DFT results

| formula | space group | system | theory | remark | work function [eV] |
|---|---|---|---|---|---|
| Au2ZnGa2 | P-3m1, #164 | (0001) face, 10.5 Å film | r2SCAN | doubtful: the k-mesh, or the interpolation on it, may be too coarse | 4.64 |
| PtTa2S4Se2 | - | two-dimensional crystal | HSE06 | - | 5.40 |
| Y6CSe5 | C2/m, #12 | (010) face, 11.9 Å film | HSE06 | - | 2.70 |
| LaFe2PN | Cmcm, #63 | (100) face, 7.5 Å film | AM05 | - | 3.20 |
| MgLaYAl | F-43m, #216 | (110) face, 10.6 Å film | r2SCAN | - | 3.43 |
| Mg2Ir3Sb | - | (10-10)-oriented slab, about 8 Å thick (on the ordered crystal's own axes), with Zn for the outermost Mg | LDA | - | 5.18 |
| CoCu2Al3 | P3m1, #156 | (11-20) face, 4.1 Å film | HSE06 | - | 4.27 |
| ZrIn3 | - | (100) film, about 11 Å thick, with Pb for the outermost In | r2SCAN | - | 3.84 |
| NbRuCo | P63/mmc, #194 | (10-10) face, 14.5 Å film | PBEsol | - | 4.04 |
| MoCo3 | Pmmn | (100) surface, 8.0 Å film | r2SCAN | doubtful | 4.92 |
| YZr2Ga | - | (110)-oriented slab, about 8 Å thick (on the ordered crystal's own axes) | PBEsol | - | 3.22 |
| LaAuZn2In | I-4m2, #119 | (100) face, 4.4 Å film | AM05 | - | 3.54 |
| CaCo4In6 | I-42m, #121 | (100) face, 9.9 Å film | r2SCAN | - | 4.03 |
| YSc8 | I4/mmm, #139 | (110) face, 6.9 Å film | WC | - | 2.25 |
| TbTi2Ga4 | I4/mmm | (101) surface, 4.2 Å film | r2SCAN | - | 4.46 |
| NbWB | Cmcm, #63 | (100) face, 8.1 Å film | PBEsol | - | 4.26 |
| RhCo2Ni | I4/mmm, #139 | (100) face, 7.1 Å film | LDA | - | 4.74 |
| rhombohedral Po | - | (10-11) face, 13.1 Å film | PBEsol | - | 4.50 |
| Ta2RuFe3 | P63/mmc, #194 | (10-10) face, 4.1 Å film | r2SCAN | - | 4.24 |
| Pt2Ni5 | C2/m | (001) surface, 11.3 Å film | HSE06 | doubtful | 4.13 |
| Ag | - | (311)-oriented slab, about 10 Å thick, with Al for the outermost Ag | HSE06 | - | 4.40 |
| Y3PtAl3Si2 | P-62m, #189 | (10-10) face, 17.8 Å film | LDA | - | 3.15 |
| FeNi5 | Cmmm, #65 | (010) face, 5.2 Å film | HSEsol | - | 4.20 |
| Hf2NbCN2 | I4mm, #107 | (110) face, 6.7 Å film | r2SCAN | - | 2.70 |
| Ni2B | Pnma | (001) surface, 6.2 Å film | MS1 | - | 4.78 |
| MgYbGa4 | P-6m2 | (11-20) surface, 10.9 Å film | HSE12s | - | 3.98 |
| RhCo2Ni2Al5 | P4/mmm, #123 | (101) face, 5.6 Å film | PBEsol+SOC | - | 4.18 |
| LaIrAl | Pnma, #62 | (010) face, 6.4 Å film | PBEsol | - | 3.29 |
| TaMo3S4Se4 | Pm | sheet, 1 layer | r2SCAN+SOC | doubtful | 5.56 |
| HfZrS2Te2 | P2/m, #10 | two-dimensional crystal, 1 layer | HSE06+D3(BJ) | doubtful: the run may have ended in a false, metastable or unconverged electronic or spin state | 5.03 |
| Y5Sc4Rh4 | I4/m, #87 | (110) face, 8.3 Å film | PBEsol | - | 2.90 |
| BaSbAs | P21/m, #11 | (010) face, 8.5 Å film | HSE06 | doubtful | 3.45 |